First-principles data

low-density amorphous structure of InGaZnO4 at 4.75 grams per cubic centimetre, O atom (bonded to 2 In and 1 Zn; 2.41 Å from the defect) at an O vacancy holding one H (charge -1; as H on metal; the missing O was bonded to 3 In; nearest metals In at 2.0 Å, In at 2.6 Å, In at 2.9 Å, Zn at 3.1 Å and In at 3.6 Å) by r2SCAN (remark: such values missed their lab check; a learned potential made the glass; metals trap two of the electrons, and in HSE06 such forms are almost never as stable as charge +1) → ¹⁷O quadrupolar coupling constant C_Q 5.92 MHz, η (EFG) 0.42